Computed values

Compound; System; Method; Remark; Result
bare diamond(100), with symmetric dimers (2×1); etch step XeF2(g) → F (on 1 C) + XeF (on 1 C) (XeF2 breaking its Xe-F bond), 1.01 nm² cell; RPBE//r²SCAN+rVV10; "not checked against measurements; its electronic state is in doubt; r2SCAN+rVV10's magnetism here may be an artefact"; "ΔE‡ relative to the adsorbed reactants -0.05 eV; transition-state energy minus the sum of the isolated reactant energies 0.16 eV; backward activation energy Ea,b 1.77 eV; effective barrier (largest energy rise from an earlier to a later state along the pathway) 0.21 eV"
(100) surface of Si0.5Ge0.5 in the 2×1 reconstruction with one H at each end of every dimer; etch step H(g) → H (on the site's neighbour Ge), with the surface's Ge-Ge parted (the first reaction of H• near the Ge-Ge back bond of (*Ge)(*Si)(*SiH)GeH), near the site: one Ge that starts bonded to Si at 2.38, Ge at 2.44, Ge at 2.44 and Ge at 2.46 Å, 1.22 nm² cell; r²SCAN+rVV10; "this method missed its lab check on barriers; another bond may react more easily; no saddle was found; one random arrangement of the alloy; semilocal DFT tends to lower or remove radicals' barriers"; activation energy barrier with the start of the path taken as zero 0.00 eV
Ge(100)-2×1 with each dimer capped by one OH and one H and all OH aligned along one side of the row; etch step (*Ge)2(*GeH)Ge(OH) + HF(g) → (*Ge)(*GeH)GeF(OH) + *GeH (HF breaking the Ge-Ge back bond), at the Ge that starts bonded to O at 1.80, Ge at 2.44, Ge at 2.45 and Ge at 2.52 Å, whose 2.44 Å bond breaks, 1.28 nm² cell; HSE06-D3(BJ)//r²SCAN+rVV10; r2SCAN+rVV10 missed its lab check on barriers; "ΔE‡ relative to the adsorbed reactants 1.99 eV; transition-state energy minus the sum of the isolated reactant energies 1.25 eV; backward activation energy Ea,b 1.14 eV"
adsorbate-free Ge(001)-(2×1); "reaction SiH2Cl2(g) → SiHCl2* + H* (dissociative adsorption; SiHCl2 goes to the B atom and H to the Ge atom) at the two atoms of one dimer (bare Ge and bare B), 2.56 nm² cell"; HSE06-D3(BJ)//r²SCAN+rVV10; "r2SCAN+rVV10 missed its lab check on barriers; a higher saddle may lie on the way; one fragment hasn't reached its own site; the saddle covers only a later part of the step"; "E_act, measured from the start of the reaction coordinate 0.34 eV; ΔE‡ measured from the infinitely separated reactants -0.73 eV"
amorphous Si3N4 terminated with 4.3 F atoms and 4.3 NH groups per nm²; etch step (*N)2(*NH)SiF + CHF3(g) → (*N)2SiF2 + *NH(CHF2) (CHF3 breaking the Si-N back bond (to *NH)), at the Si that starts bonded to F at 1.59, N at 1.69, N at 1.80 and N at 1.84 Å, whose 1.69 Å bond breaks, 1.16 nm² cell; r²SCAN+rVV10; "this method missed its lab check on barriers; a state is metallic, and so sensitive to the k-mesh; a structure isn't fully relaxed; its edge-sharing tetrahedra may be unusually reactive; one patch of a glass that a learned potential made; one site of one small amorphous model; other bonds change too; the surface is metastable, as it has a lower form"; "ΔE‡ relative to the adsorbed reactants 2.28 eV; transition-state energy minus the sum of the isolated reactant energies 1.92 eV; backward activation energy Ea,b 4.77 eV; effective barrier (largest energy rise from an earlier to a later state along the pathway) 2.28 eV"
clean β-Ga2O3(010) surface; ligand transfer O* + TiF4 → O-TiF3* + F*, which hands F to a top Ga atom (originally bonded to 3 O), 1.37 nm² cell; HSE06-D3(BJ)//r²SCAN+rVV10; "not checked against measurements; a higher saddle may lie on the way; the saddle may be that of another motion; the surface is metastable, as it has a lower form"; "intrinsic barrier from the adsorbed state 0.00 eV; relative energy of the transition state, with the separated reactants as zero -2.99 eV; activation barrier in the reverse direction 0.11 eV"
α-cristobalite SiO2(101) with 4.9 single silanols per nm²; "reaction O-SiMe(OMe)2* + H2O → O-SiMe(OH)(OMe)* + MeOH (co-reactant's ligand exchange; following O-H* + SiMe(OMe)3 → O-SiMe(OMe)2* + MeOH; the grafted Si is bonded to one O of the surface), 1.63 nm² cell"; r²SCAN+rVV10; "this method missed its lab check on barriers; a higher saddle may lie on the way"; "barrier height ΔE‡ referenced to the adsorbed reactant state 1.20 eV; energy of the activated complex with the isolated reactants taken as zero 0.44 eV; reverse barrier height measured from the adsorbed product state 1.21 eV"
clean GaAs(110) under +3.0% biaxial strain; "reaction AsH3(g) → AsH2* + H* (dissociative adsorption; AsH2 goes to the Ga atom and H to the As atom) at two bonded surface atoms (bare Ga and bare As), 1.44 nm² cell"; rev-vdW-DF2//r²SCAN+rVV10; r2SCAN+rVV10 missed its lab check on barriers; "forward reaction barrier from the adsorbed state 1.08 eV; ΔE‡ measured from the infinitely separated reactants 0.57 eV; ΔE‡_rev 1.22 eV"
(10-14) facet of NiCl2; ligand transfer Cl* + BBr3 → Br* + BClBr2, which hands Br to a top Ni atom (originally bonded to 5 Cl), 1.44 nm² cell; r²SCAN+rVV10; "this method missed its lab check on barriers; a lower path may exist; the saddle may be that of another motion"; "intrinsic barrier from the adsorbed state 1.56 eV; relative energy of the transition state, with the separated reactants as zero 0.66 eV; reverse barrier from an intermediate 1.47 eV; overall barrier including desorption (largest rise from any state to a later one) 1.56 eV"
pristine GaSb(110); "etch step *Ga + *SbH2 + HBr(g) → *Ga-Br + SbH3(g) (HBr turning SbH2 into SbH3; once the site has reacted with 2 HBr), 1.58 nm² cell"; RPBE//r²SCAN+rVV10; "not checked against measurements; a higher saddle may lie on the way; the barrier may be largely the molecule's release from another site; the saddle covers only a later part of the step"; "ΔE‡ relative to the adsorbed reactants 0.65 eV; transition-state energy minus the sum of the isolated reactant energies 0.62 eV"
hydroxylated α-Al2O3(0001) with 15.3 bridging OH per nm²; reaction O-H* + Nb(OEt)5 → O-Nb(OEt)4* + EtOH (first ligand exchange), 1.37 nm² cell; rev-vdW-DF2//r²SCAN+rVV10; r2SCAN+rVV10 missed its lab check on barriers; "barrier height ΔE‡ referenced to the adsorbed reactant state 0.45 eV; energy of the activated complex with the isolated reactants taken as zero -1.37 eV; reverse barrier height measured from the adsorbed product state 0.48 eV"
amorphous WO3; reaction W-O + H2S → W-SH + H-O of one molecule with one W-O bond, at one 1.7 Å bond picked for a low transition state, with the attacked W bonded to 4 O, and the leaving O to 1 W; rev-vdW-DF2 on r²SCAN+rVV10 geometries; "barely checked against measurements; a learned potential made the glass; other bonds change too; its cells are open ones, with large voids; probably about 0.2 eV too low, to judge by coupled cluster on molecules; the search is unsure in glasses with a metal; includes the molecule's move from another atom, where it may react more easily; the attacked bond doesn't fully break"; activation energy relative to the molecule's lowest-energy state next to the bond 0.52 eV
LiF(100); ligand transfer F* + SiF3Cl → Cl* + SiF4, which hands Cl to a top Li atom (originally bonded to 5 F), 1.18 nm² cell; HSE06-D3(BJ)//r²SCAN+rVV10; "r2SCAN+rVV10 missed its lab check on barriers; a lower path may exist"; "intrinsic barrier from the adsorbed state 0.62 eV; relative energy of the transition state, with the separated reactants as zero 0.13 eV; activation energy of the reverse reaction, measured from the adsorbed products 0.86 eV; overall barrier including desorption (largest rise from any state to a later one) 0.62 eV"
H-terminated GaN(0001)-(2×2) with N adatoms; reaction NH2(g) + H* → NH3(g) (abstraction by a radical) at a surface N adatom, 1.05 nm² cell; HSE06-D3(BJ)//r²SCAN+rVV10; "r2SCAN+rVV10 missed its lab check on barriers; the products lie above the transition state; the saddle covers only part of the step; the saddle may be that of another motion"; "E_act, measured from the start of the reaction coordinate 0.49 eV; ΔE‡ measured from the infinitely separated reactants -0.68 eV"
hydroxylated bixbyite Y2O3(111), with 3.1 bridging OH per nm²; etch step *Y + *OH + HCl(g) + H2O(g) → *Y-Cl + H2O(g) + H2O(g) (HCl turning OH into H2O, with H2O as the proton's relay), 1.94 nm² cell; rev-vdW-DF2//r²SCAN+rVV10; "not checked against measurements; a barrierless path may exist; a lower path may exist; the barrier may be largely the molecule's release from another site"; "intrinsic barrier from the adsorbed state 0.08 eV; relative energy of the transition state, with the separated reactants as zero -0.84 eV; activation energy of the reverse reaction, measured from the adsorbed products 1.65 eV; overall barrier including desorption (largest rise from any state to a later one) 1.50 eV"
InP (110) surface, otherwise clean; "reaction SH* → S* + H* (decomposition of an adsorbed fragment; the group's H moves to a surface P atom that is three or more bonds from its site, and its S atom bonds to a surface In atom that is two bonds from its site) at two bonded surface atoms (In-SH and P-H), 1.47 nm² cell"; r²SCAN+rVV10; this method missed its lab check on barriers; "E_act, measured from the start of the reaction coordinate 0.56 eV; reverse barrier from an intermediate 0.06 eV"
4H-SiC(0001):H (1 H per top Si); etch step (*C)3Si• + Cl2(g) → (*C)3SiCl + Cl(g) (the dangling bond taking Cl from Cl2), 0.98 nm² cell; r²SCAN+rVV10; "this method missed its lab check on barriers; no saddle was found; on the hexagonally stacked one of this polytype's two terraces; semilocal DFT tends to lower or remove radicals' barriers"; "activation energy barrier with the start of the path taken as zero 0.00 eV; overall energy barrier (largest increase from any state to a subsequent one, including desorption) 0.27 eV"
clean (111)B surface of InAs with 2×2 reconstruction; reaction Ga(CH3)3(g) → Ga(CH3)2* + CH3* (dissociative adsorption) at two atoms of one trimer (bare As and bare As), 1.92 nm² cell; rev-vdW-DF2//r²SCAN+rVV10; r2SCAN+rVV10 missed its lab check on barriers; "forward reaction barrier from the adsorbed state 1.45 eV; ΔE‡ measured from the infinitely separated reactants 0.92 eV; overall reaction barrier, maximum energy rise from any state to a subsequent state 1.45 eV"
Si(111), with one CH3 on each top Si atom; etch step (*Si)3Si(CH3) + HF(g) + HF(g) → (*Si)3SiF + CH4(g) + HF(g) (HF replacing CH3, with a second HF as the proton's relay), 1.15 nm² cell; RPBE//r²SCAN+rVV10; "r2SCAN+rVV10 missed its lab check on barriers; a lower path may exist"; "ΔE‡ relative to the adsorbed reactants 2.57 eV; transition-state energy minus the sum of the isolated reactant energies 2.39 eV; activation energy of the reverse reaction starting from the adsorbed products 4.04 eV"
bare bixbyite In2O3(111); ligand transfer O* + SOBr2 → O-SOBr* + Br*, which hands Br to a top In atom (originally bonded to 5 O), 1.78 nm² cell; RPBE//r²SCAN+rVV10; "not checked against measurements; the barrier may be largely the molecule's release from another site"; "intrinsic barrier from the adsorbed state 0.50 eV; relative energy of the transition state, with the separated reactants as zero 0.49 eV; activation barrier in the reverse direction 0.68 eV"
F-covered Pd(111) (1.0 F atoms per nm² on the terrace); etch step *Pd + *F → PdF(g) (the Pd is an adatom, and takes F from the terrace), 1.05 nm² cell; rev-vdW-DF2//r²SCAN+rVV10; "not checked against measurements; a higher saddle may lie on the way; its electronic state is in doubt"; "ΔE‡ 0.05 eV; activation energy of the reverse reaction, measured from the adsorbed products 0.26 eV"
(0001) facet of LaF3; ligand transfer F* + Ga(CH3)3 → CH3* + GaF(CH3)2, which hands CH3 to a top La atom (originally bonded to 9 F), 1.33 nm² cell; ωB97M-V//r²SCAN+rVV10; "r2SCAN+rVV10 missed its lab check on barriers; a higher saddle may lie on the way; a lower path may exist"; "intrinsic barrier from the adsorbed state 1.81 eV; relative energy of the transition state, with the separated reactants as zero 0.74 eV; activation energy of the reverse reaction, measured from the adsorbed products 0.10 eV"
otherwise clean InN(10-10); "reaction GeH4(g) + NH2* → NH(GeH3)* + H2(g) (exchange with a surface group; the two bonds swap partners) at a surface In atom, a neighbouring N bears H, 1.61 nm² cell"; RPBE//r²SCAN+rVV10; "not checked against measurements; the surface rearranged as it relaxed"; "ΔE‡ (from an intermediate) 1.00 eV; ΔE‡ measured from the infinitely separated reactants 0.86 eV; reverse barrier from an intermediate 0.81 eV"
Hf2Si2O5N2 glass; reaction Si-N + HCl → Si-Cl + H-N of one molecule with one Si-N bond, at one 1.75 Å bond picked for a low transition state, with the attacked Si bonded to 2 O and 2 N, and the leaving N to 3 Si at angles of 110° and 120° to the bond; r²SCAN+rVV10; "barely checked against measurements; a learned potential made the glass; other bonds change too; probably about 0.2 eV too low, to judge by coupled cluster on molecules; the search is unsure in glasses with a metal; includes the molecule's move from another atom, where it may react more easily; the attacked bond doesn't fully break; a higher saddle may lie on the way"; activation energy relative to the molecule's lowest-energy state next to the bond 0.50 eV
CaMgSi2O6 glass; reaction Ca-O + H2 → Ca-H + H-O of one molecule with one Ca-O bond, at one 2.33 Å bond picked as typical, with the attacked Ca bonded to 8 O, and the leaving O to 1 Si, 1 Mg and 2 Ca at angles of 84°, 91° and 140° to the bond; r²SCAN+rVV10; "barely checked against measurements; a learned potential made the glass; other bonds change too; probably about 0.2 eV too low, to judge by coupled cluster on molecules; the search is unsure in glasses with a metal; includes the molecule's move from another atom, where it may react more easily"; activation energy relative to the molecule's lowest-energy state next to the bond 1.50 eV
(110)-oriented rutile TiO2 whose chlorinated surface holds 2.6 terminal and 2.6 bridging Cl ligands per square nanometre; etch step *TiCl2 + HCl(g) → *TiCl2-Cl + H (on 1 O), where Cl is shared with Ti (HCl splitting its H-Cl bond), at a site where one Ti atom starts bonded to O at 1.83, O at 1.84, O at 1.96, O at 2.01, Cl at 2.47, Cl at 2.50 Å, 1.15 nm² cell; RPBE//r²SCAN+rVV10; "not checked against measurements; a higher saddle may lie on the way; includes the strain of a crowded layer; sensitive to the slab's thickness; the saddle covers only a later part of the step"; "intrinsic barrier from the adsorbed state 1.23 eV; relative energy of the transition state, with the separated reactants as zero 1.40 eV; overall activation energy, taken as the largest climb from any state to a later one 1.40 eV"
H-passivated AlN(000-1); reaction GaH(g) + H* → GaH2* (insertion in a surface bond) at a surface N atom, H on three top atoms in four, 1.00 nm² cell; rev-vdW-DF2//r²SCAN+rVV10; not checked against measurements; "forward reaction barrier from the adsorbed state 1.26 eV; ΔE‡ measured from the infinitely separated reactants -0.07 eV; ΔE‡_rev 1.32 eV"
ZrSiO4 glass; reaction Si-O + NH3 → Si-NH2 + H-O of one molecule with one Si-O bond, at the bond with the lowest transition state found; rev-vdW-DF2 on r²SCAN+rVV10 geometries; "barely checked against measurements; a learned potential made the glass; probably about 0.2 eV too low, to judge by coupled cluster on molecules; the search is unsure in glasses with a metal; a higher saddle may lie on the way; includes the molecule's move from another atom, where it may react more easily"; activation energy relative to the molecule's lowest-energy state next to the bond 1.28 eV
SnO2(110) (rutile, P4_2/mnm, clean surface); "etch step *OH + *OH → *O + H2O(g) (H2O forming from OH and a neighbouring OH; once the site has reacted with 2 HBr), 1.29 nm² cell"; RPBE//r²SCAN+rVV10; "not checked against measurements; sensitive to the slab's thickness; the initial surface may have a lower form"; "kinetic barrier 2.07 eV; activation energy of the reverse reaction starting from the adsorbed products 0.70 eV"
hydroxylated wurtzite ZnO(0001) with 5.6×10¹⁴ cm⁻² bridging OH groups; reaction O-H* + Zn(iPr)2 → O-Zn(iPr)* + C3H8 (first ligand exchange), 1.08 nm² cell; r²SCAN+rVV10; "this method missed its lab check on barriers; a barrierless path may exist; a lower path may exist; the polar slab has an unscreened field"; "forward reaction barrier from the adsorbed state 0.49 eV; ΔE‡ measured from the infinitely separated reactants -0.87 eV; reverse reaction barrier relative to the adsorbed product state 1.32 eV; overall energy barrier including desorption (largest rise from any state to a later one) 0.49 eV"
ZnSnO3 glass; reaction Sn-O + NH3 → Sn-NH2 + H-O of one molecule with one Sn-O bond, at one 2.06 Å bond picked as typical, with the attacked Sn bonded to 6 O, and the leaving O to 2 Zn and 2 Sn at angles of 91°, 98° and 104° to the bond; PBE0-D3(BJ) on r²SCAN+rVV10 geometries; "barely checked against measurements; a learned potential made the glass; other bonds change too; probably about 0.2 eV too low, to judge by coupled cluster on molecules; the search is unsure in glasses with a metal; includes the molecule's move from another atom, where it may react more easily; the attacked bond doesn't fully break"; activation energy relative to the molecule's lowest-energy state next to the bond 0.76 eV
clean tantalum-terminated θ-TaN(0001) surface; etch step CH3F(g) → CH3 (on 3 Ta) + F (on 3 Ta) (CH3F breaking its C-F bond), 0.89 nm² cell; r²SCAN+rVV10; "not checked against measurements; a structure isn't fully relaxed; the surface is metastable, as it has a lower form"; "intrinsic barrier from the adsorbed state 0.46 eV; activation barrier in the reverse direction 4.82 eV; overall activation energy, taken as the largest climb from any state to a later one 0.46 eV"